At the HSE06+SOC level, electrons in Ag2BeSnSe4 in I-42m shows a maximum power factor divided by relaxation time at 300 K of 4.7 ×10¹⁰ W/(m K² s), a maximum power factor divided by relaxation time at 600 K of 15 ×10¹⁰ W/(m K² s) and a maximum power factor divided by relaxation time at 900 K of 26 ×10¹⁰ W/(m K² s).
According to r²SCAN+SOC, Y₂LaN₃ in C2/m (remark: The undoped crystal's own electrons and holes change the coefficient by 10 μV/K or more up to 10¹⁸ per cm³ at 600 K and up to 10¹⁹ at 900 K, and the second set's often at heavier doping and lower temperature too. Those values, of which some even have their sign reversed, hang on the gap, and on giving electrons and holes the same relaxation time. r2SCAN usually makes a gap too narrow. HSE06 gives these bands a gap of 1.04 eV) has an intrinsic electron or hole concentration at 300 K of 2.4e+14 cm^-3, an intrinsic electron or hole concentration at 600 K of 3e+17 cm^-3 and an intrinsic electron or hole concentration at 900 K of 4.7e+18 cm^-3.